{"formula": "N_O in the TiN(001)–m-ZrO2(010)–TiN(001) capacitor stack with 5.5 surplus O per nm²", "case": "7.3 Å from the electrode's outer plane at interface 1, in the monoclinic ZrO2, at a site bonded to 3 Zr, 9.2×10¹³ per cm²", "xc": "r2SCAN", "remark": "one site in one model; not checked against measurements", "defect formation energy at the electrode Fermi level, referenced to N2 and O2 molecules [eV]": 4.15}
{"formula": "Al_Hf in an MIM capacitor (monoclinic HfO2(010) dielectric, W(110) electrodes, 5.6 extra O/nm²)", "case": "3.0 Å from the electrode's outer plane at interface 1, in the monoclinic HfO2, at a site bonded to 6 O, 9.4×10¹³ per cm²", "xc": "r2SCAN", "remark": "one site in one model; not checked against measurements", "E_f at the electrode Fermi level, relative to fcc Al and hcp Hf [eV]": 1.83}
{"formula": "substitutional N_O in a TiN(111)/o-Hf0.5Zr0.5O2/TiN(111) stack", "case": "1.4 Å from the electrode's outer plane at interface 2, at a site bonded to 2 Hf + 3 Ti, 6.3×10¹³ per cm²", "xc": "HSE06", "remark": "one site in one model; run without spin; not checked against measurements", "defect formation energy at the electrode Fermi level, referenced to N2 and O2 molecules [eV]": 1.78}
{"formula": "V_O in TiN(111)/a-HfO2/TiN(111) with 5.2×10¹⁴ cm⁻² extra O", "case": "9.4 Å from the electrode's outer plane at interface 1, in the amorphous HfO2, at a site bonded to 4 Hf, 8.6×10¹³ per cm²", "xc": "r2SCAN", "remark": "one site in one model; includes a wider rearrangement of the stack; not checked against measurements", "ΔEf at the gate-electrode Fermi level, O2 molecules as reference [eV]": 4.26, "oxygen scavenging energy of this site, with the O ending as an interstitial in the electrode interior (negative = favorable) [eV]": 5.35, "oxygen scavenging energy of this site, with the O filling an existing N vacancy of the electrode (negative = favorable) [eV]": -0.63, "energy cost of taking O from this site to the nearer interface (negative = energy gain) [eV]": -1.49}
{"formula": "O vacancy in a sandwich of amorphous HfO2 between TaN(001) electrodes", "case": "1.9 Å from the electrode's outer plane at interface 2, at a site bonded to 2 Hf + 1 Ta, 8.0×10¹³ per cm²", "xc": "LAK", "remark": "one site in one model; the defect moves or rebonds away from this site; includes a wider rearrangement of the stack; not checked against measurements", "ΔEf at the gate-electrode Fermi level, O2 molecules as reference [eV]": 5.23, "oxygen scavenging energy of this site, with the O ending as an interstitial in the electrode interior (negative = favorable) [eV]": 4.12, "oxygen scavenging energy of this site, with the O filling an existing N vacancy of the electrode (negative = favorable) [eV]": 3.83, "energy cost of taking O from this site to the nearer interface (negative = energy gain) [eV]": 1.52}
{"formula": "O vacancy in a stack of orthorhombic Hf0.5Zr0.5O2 between W(001) electrodes with 6.0 more O per nm²", "case": "7.1 Å from the electrode's outer plane at interface 1, in the orthorhombic Hf0.5Zr0.5O2, at a site bonded to 1 Hf + 2 Zr, 7.5×10¹³ per cm²", "xc": "r2SCAN", "remark": "one site in one model; only metastable here; not checked against measurements", "ΔEf at the gate-electrode Fermi level, O2 molecules as reference [eV]": 6.29, "oxygen scavenging energy of this site, with the O ending as an interstitial in the electrode interior (negative = favorable) [eV]": 6.19, "energy cost of taking O from this site to the nearer interface (negative = energy gain) [eV]": 2.11}
{"formula": "N on the O site of an amorphous HfO2 film stacked between Ru(0001) electrodes", "case": "1.4 Å from the electrode's outer plane at interface 1, at a site bonded to 3 Hf + 1 Ru, 10.5×10¹³ per cm²", "xc": "r2SCAN", "remark": "one site in one model; the defect moves or rebonds away from this site; includes a wider rearrangement of the stack; not checked against measurements", "defect formation energy at the electrode Fermi level, referenced to N2 and O2 molecules [eV]": 2.88}
{"formula": "H interstitial in an Pt(111)/amorphous HfO2/Pt(111) stack", "case": "8.9 Å from the electrode's outer plane at interface 1, in the amorphous HfO2, 9.9×10¹³ per cm²", "xc": "HSE06", "remark": "one site in one model; includes a wider rearrangement of the stack; run without spin; only one void was searched; not checked against measurements", "ΔEf at the gate-electrode Fermi level, H2 molecules as reference [eV]": -0.80}
{"formula": "interstitial C in an Mo(110)-electroded amorphous Al2O3 stack with an areal O excess of 6.2 nm⁻²", "case": "in the electrode's outer plane at interface 1, 8.9×10¹³ per cm²", "xc": "LAK", "remark": "one site in one model; not checked against measurements", "formation energy at the electrode's Fermi level (against graphite) [eV]": 0.26}
{"formula": "O interstitial in an O-enriched TaN(001)/a-Al2O3/TaN(001) stack (+4.8 O/nm²)", "case": "2.0 Å from the electrode's outer plane at interface 2, 8.0×10¹³ per cm²", "xc": "r2SCAN", "remark": "one site in one model; the defect moves or rebonds away from this site; includes a wider rearrangement of the stack; not checked against measurements", "ΔEf at the gate-electrode Fermi level, O2 molecules as reference [eV]": -3.23}